[r²SCAN] ordered Ga0.2Al0.8As0.2Sb0.8 in Imm2, at p = 3 GPa: maximum distance from Al to its first-shell neighbors = 2.638 Å, relative volume variation = -4.565 %
[r2SCAN+rVV10] AlBN2 in Pmm2, at p = 8 GPa: maximum distance from Al to its first-shell neighbors = 1.802 Å, relative volume variation = -12.55 %
[r²SCAN] In2AlPAs2 in Pm, under uniaxial strain of -1% in the [001] direction: maximum distance from Al to its first-shell neighbors = 2.554 Å, average transverse strain = 0.227 %
[r²SCAN] Ti4Mn2Rh4Au2Al3Ga in Fmm2, +1.5% uniaxial strain along [010]: maximum distance from Al to its first-shell neighbors = 3.309 Å, average transverse strain = -0.477 %
[r²SCAN] ordered In0.6Al0.4P in C2/m, +1.2% biaxial strain parallel to (001): maximum distance from Al to its first-shell neighbors = 2.623 Å, (001) out-of-plane strain = -0.845 %
[r²SCAN] La4Y3AlO12 in P-1, -1.2% biaxial strain parallel to (100): maximum distance from Al to its first-shell neighbors = 2.002 Å, (100) out-of-plane strain = 1.130 %
[r²SCAN] ordered Ga0.4Al0.6P in Cm, under uniaxial strain of -0.75% in the [100] direction: maximum distance from Al to its first-shell neighbors = 2.367 Å, average transverse strain = 0.156 %
[r²SCAN] ordered In0.5Ga0.25Al0.25Sb0.5As0.5 in Cm, under uniaxial strain of +1.6% in the [001] direction: maximum distance from Al to its first-shell neighbors = 2.766 Å, average transverse strain = -0.388 %
[r2SCAN+D3(BJ)] ordered Al3Te3.5Se0.5 in Pm, at p = 1 GPa: maximum distance from Al to its first-shell neighbors = 3.244 Å, relative volume variation = -3.508 %
[r²SCAN] In4AlN3As2 in Cm, -1% uniaxial strain along [010]: maximum distance from Al to its first-shell neighbors = 2.029 Å, average transverse strain = 0.359 %
[r²SCAN] Al3Te2Se2 in C2/m, -0.75% biaxial strain in the (100) plane: maximum distance from Al to its first-shell neighbors = 2.909 Å, (100) out-of-plane strain = 0.396 %
[r²SCAN] ordered Al0.75Ga0.25PS3Se in P1: maximum distance from Al to its first-shell neighbors = 2.397 Å